Formula & Space group & Case & Method & Remark & Result \\
\hline
HfZrSi2 & P21/m & - & PBE & - & lattice constant a 5.286 Å; b 3.800 Å; unit cell dimension c 6.960 Å; crystallographic density D_x 7.741 g cm⁻³; nearest-neighbor distance averaged over all atoms 2.603 Å; conventional unit-cell parameter β 90.14 degrees \\
Hf₃SeS₅ & - & isolated sheet & PBE & - & EA 5.07 eV \\
AlGaO₃ & #161 & (112̄0) surface, 9.8 Å thick & LDA & - & VBM depth below vacuum 7.36 eV \\
Tl4HF3 & - & sheet & MS2 & doubtful & EA 2.58 eV \\